Ir2Rh (P-3m1), (0001) surface, 13.2 Å film by PBEsol+DMFT => theoretical E_g 0.00 eV
Cr3Si-type Nb3Pt, Y-for-Nb substitution, 1/24 substitution by SCAN+rVV10 => density of states within about 0.4 eV of the Fermi energy 0.952 states/eV per atom
In3Ga4P4As3 (R3m) by DFT-PBEsol => theoretical energy gap between occupied and unoccupied states 0.084 eV
AsOF (Pna21) by HSE06+D3 (remark: doubtful: two programs disagree under rVV10) => lattice parameter along the a axis 6.316 angstrom, lattice parameter b 7.805 angstrom
Nb2NiSi2 (#71), neutral Ni on the Nb site, 35-atom host supercell, chemical potentials taken from the elemental phases by DFT-PBEsol => defect formation energy 2.32 eV
Cd4HgS4Se (#44), (100) surface, thickness t = 8.3 Å by DFT-r2SCAN => specific surface energy 0.39 J/m2
AlSiCN (#156), (11-20) surface, thickness t = 6.2 Å by MVS => ionization potential (IP) 5.50 eV
LaPt2Au2 (#71) by optB88-vdW (remark: doubtful: it includes the strain energy of another functional's geometry) => mixing enthalpy with respect to I4/mmm LaAu4 and I4/mmm LaPt4 -30.35 meV atom⁻¹
SrPb2SnTe4 (P4/mmm), neutral H interstitial, 32-atom cell, from the pure elements by DFT-PBEsol => defect formation energy 1.06 eV
Cs2BaI4 (#12), (010) surface, thickness t = 10.2 Å by r2SCAN+D4 => ionization potential (IP) 5.86 eV
WIrO4 (#65), (010) surface, thickness t = 13.4 Å by DFT-r2SCAN => mean nearest-neighbour (NN) spacing 1.961 angstrom, film thickness measured between the outermost atomic centers 12.51 angstrom, min. internuclear distance 1.910 angstrom
Ba6NO3F2 (C2/m), K substituting for Ba (site 2 of 2), 1 in 18 by DFT-PBEsol => density of states within about 0.4 eV of the Fermi energy 0.158 states/eV per atom
SbTeCl, neutral Te on the Cl site in a sheet, 36-site supercell by DFT-PBEsol => total magnetic moment per cell 0.998 Bohr magnetons, largest local spin magnetic moment μ_spin 0.184 Bohr magnetons
Cs2Br2Cl3F (#156) by DFT-PBEsol => effective mass of electrons 1.12 m_e
Ti6Bi2P (#189) by PBEsol+DMFT => largest long-lived d-shell local moment in the paramagnetic state 0.225 Bohr magnetons, max. instantaneous d moment 1.687 Bohr magnetons, m*/m_band 1.246
BaSrZn2O4 (Amm2) by DFT-r2SCAN => effective mass of electrons 0.34 m_e